DFT results

With BEEF-vdW, we obtain for Cd4SSe2Te (R3m) (+1% biaxial strain in the (10-10) plane) a calculated band gap of 0.00 eV.
Calculations on BeHg3S4 (P-43m) with PET-OMat-S (machine-learned potential) yield a bulk modulus of 57 GPa.
With HISS, we obtain for BaCaAuAg (F-43m, No. 216) a bulk modulus of 31 GPa.
With GGA-PBEsol, we obtain for BeOsSi (I4mm, No. 107) a formation energy of -0.53 eV per atom.
Calculations on HfTiO (P3m1, No. 156) (at the lattice parameters of HfZrO) with DFT-LDA yield a calculated band gap of 0.00 eV.
With r2SCAN meta-GGA, we obtain for MgAl2Se4 (I-42m, No. 121) (biaxially strained by +1.5% in the (001) plane) a strain normal to the (001) plane of -1.438 %.
Calculations on Ca2BN2Cl (R-3m, No. 166) with GGA-PBEsol (remark: doubtful) yield a hole mass (harmonic mean over directions) of 4.093 m_e.
Calculations on CaMg3Rh4N4 (I4/mmm, No. 139) with r2SCAN+D3(BJ)-ATM yield a calculated band gap of 0.00 eV.
With GGA-PBEsol, we obtain for In2GaAlO6 (P-6m2, No. 187) (biaxially strained by +0.8% in the (0001) plane) an energy relative to the unstrained cell of 1.376 meV/atom and a mean in-plane stress, positive in tension of 2.447 GPa.
With GGA-PBEsol, we obtain for CuV2O6 (P-1, No. 2) (under uniaxial strain of +0.5% in the [001] direction) a volume of 12.7 Å³ per atom.
With BEEF-vdW, we obtain for LiZrRhSi (F-43m, No. 216) (remark: without LO-TO splitting) a highest zone-center phonon of 462 cm⁻¹.
Calculations on Ti2Al (P-62m, No. 189) with SOGGA yield a formation energy of -0.25 eV per atom.